Pd in solid solution in orthorhombic zirconium disilicide (Cmcm) (rich limits set by the pure elements or spontaneous vacancies, ignoring other compounds) was studied in RPBE on r2SCAN geometries (remark: not checked against measurements), where its activation energy for interstitial diffusion at equilibrium under Zr-rich conditions, referenced to the most stable site equals 3.66 eV and its activation energy for interstitial diffusion at equilibrium under Si-rich conditions, referenced to the most stable site equals 2.83 eV.
interstitial N in the subsurface of Si-terminated TaSi2(10-12) (the most weakly bound atom of an adsorbed layer of 9.8 N atoms/nm² (10 per cell), with the others left on the surface, most stable site 2.15 to 4.3 Å deep) was studied in rev-vdW-DF2 (remark: the layer reconstructs the surface, and other reconstructions may be lower), where its lowest of the three vibrational frequencies of N (host atoms fixed) equals 226 cm⁻¹, its frequency ν of the second stiffest of the three localized N modes with the host held fixed equals 593 cm⁻¹ and its largest of the three nitrogen vibration frequencies in the rigid-lattice approximation equals 724 cm⁻¹.
free-standing TiO2 in the rutile structure (P42/mnm, (110) slab, thickness = 6 cation layers) (2×1 cell, bare, doped with 1 Be for Ti and 1 O vacancy per 38 Å² cell, dopants in the middle layers) was studied in PBEsol on r2SCAN+rVV10 geometries (remark: not checked against measurements), where its solution energy (taking up wurtzite BeO and giving off rutile TiO2) equals 1.840 eV per Be and its absolute difference in vacuum-level step between the doped and undoped films equals 0.07 eV.
Within r2SCAN+rVV10, ZnEt2 adsorbed on hydroxylated α-Al2O3(0001), with 5.1 terminal OH and 5.1 bridging OH per nm² (coverage 0.73 per nm², intact) is found to have a Q_Bader(adsorbate), net of -0.02 e and a vacuum level shift ΔE_vac due to adsorption of -0.12 eV.
Ir(Ti) in rutile (titanium dioxide) (net spin 2 μB at charge +3 and 3 μB at charge +2) was studied in HISS (remark: the spin is unsure; the carrier changes its orbital on the way; depends on the cell's size; the host also self-traps holes; such barriers missed their lab check, and real ones can be far lower), where its ΔE_b for h⁺ capture (Marcus), initial charge state +2 equals 0.03 eV.
Interstitial Ti in Zn4SeS3 (P-43m) (an ordered alloy) was studied in r2SCAN with HSE06 band edges (remark: a lower state may be missing; less sure for a partly filled d or f shell; an unsure finite-size correction; a charge may not be stable; the host's gap may be too narrow), where its trap level E_t − E_v (+3/+4) equals 0.30 eV, its trap depth E_c − E_t (+3/+4) equals 2.73 eV, its trap level E_t − E_v (+2/+3) equals 0.42 eV and its trap depth E_c − E_t (+2/+3) equals 2.61 eV.
Sn on Se's site in Ge4Se3S (P-1) (an ordered alloy, on the 2i site with 3 Ge neighbours at a mean 2.57 Å) was studied in HSE06 (remark: a charge may not be stable; a lower state may be missing), where its trap level E_t − E_v (-1/0) equals 0.82 eV, its trap depth E_c − E_t (-1/0) equals 0.64 eV, its trap level E_t − E_v (-2/-1) equals 0.93 eV and its trap depth E_c − E_t (-2/-1) equals 0.53 eV.
Within HSE06 on r2SCAN geometries, an O atom (bonded to 2 In and 2 Zn; 2.96 Å from the defect) at an O vacancy (charge 0; the missing O was bonded to 2 In, 1 Ga and 1 Zn; nearest metals In at 1.7 Å, Ga at 1.8 Å, In at 2.7 Å, Zn at 2.7 Å and Ga at 3.6 Å) in non-crystalline In–Ga–Zn oxide with [In]:[Ga]:[Zn] = 3:1:2 (remark: such values missed their lab check; a learned potential made the glass) is found to have a ¹⁷O NMR quadrupolar coupling parameter C_Q of -4.10 MHz.
Within r2SCAN+rVV10, tetrakis(dimethylamino)tin on bare aluminum (111) (coverage 0.91 per nm², intact) (remark: partly dissociated, with a bond stretched by over 18%; at best metastable, as a reacted form is lower in r2SCAN+rVV10; some Bader basins are ill defined) is found to have a Q_Bader(adsorbate), net of -1.41 e.
Within r2SCAN+rVV10, the band of the Si-N stretch of NH2 bonded to Hf and Si (4 modes per cell) at the reacting site before the step N-HfCl(NH2)2* + NH3 → N-Hf(NH2)3* + HCl (earlier: HfCl4 binds at N-H and loses Cl as HCl, then NH3 replaces the grafted group's Cl with NH2, releasing HCl (twice)) on (0001) face of beta-Si3N4 carrying 6.0 NH2 sites and 6.0 NH sites per nm² (1.5 nm² cell) (remark: such values missed their lab check in r2SCAN+rVV10; less sure, as it couples to atoms that were held) is found to have a harmonic freq. (intensity-weighted avg.) of 806 cm⁻¹ and a harmonic band position after H → D exchange of 754 cm⁻¹.
Al(CH3)3F* → Al(CH3)3* + F* on Al/Ru-terminated RuAl(110) was studied in harmonic transition-state theory on rev-vdW-DF2 (remark: this method missed its lab check on barriers; only an estimate, as no saddle converged), where its log10 of the reverse reaction rate per site in s⁻¹ at unit coverages and 300 °C equals 9.0.
Within r2SCAN+rVV10 + harmonic transition-state theory on rescaled rev-vdW-DF2 geometries and vibrations, phosphorus ingress at the Si/Ti-terminated (0001) face of Ti5Si3 (2.1 P atoms/nm², from its most stable site on the surface to that up to 2.15 Å deep) (remark: not checked against measurements; the slab may have a lower magnetic state) is found to have a log₁₀ k (T = 200 °C, k in s⁻¹) of -13.3, a log₁₀ k (T = 300 °C, k in s⁻¹) of -8.8 and a log₁₀ k (T = 400 °C, k in s⁻¹) of -5.7.